Calculated properties

Formula  Space group  Theory  Result
LaSbS2Br2  P21/c  r²SCAN+rVV10  calculated least direct gap 2.49 eV; calculated band gap with spin-orbit coupling 2.38 eV
FeOF  P21/c  r²SCAN+U  volume 11 Å³/atom
K2BaPbBi2  Pmc21  r²SCAN+rVV10 shifted to the HSE06 gap  refractive index at 589 nm (along a) 3.65; refractive index at 589 nm (along b) 3.67; refractive index at 589 nm (along c) 3.54
ScCu$_4$ZnGa$_2$  R$\bar{3}$m  r2SCAN  energy of formation -0.2 eV/atom